Calculations on WMoS8 [P1] (metal: Na) with r²SCAN+rVV10 yield an onset voltage of reduction relative to sodium of 2.15 V and a Na capacity of the first reduction step of 80 mAh/g.